DFT-PBEsol gives La2NiAl4Ge2(101) (No. 139) (t_film = 8.3 Å) a mean density of states in a window of roughly ±0.2 eV centred on E_F of 0.520 states/eV per atom.

DFT-PBEsol predicts that MgScIrNi (No. 216) has an atomic volume of 15 Å3/atom.